Simulation summary

intermetallic Ta6Al7 (R-3m), uniaxial strain ε = -2% along [11-20] by LDA => density of states N(E) averaged over approximately EF ± 0.4 eV 0.588 states/eV per atom
Hg3CdSe2Te2 (R3m) by HSE06 => theoretical energy band gap 0.00 eV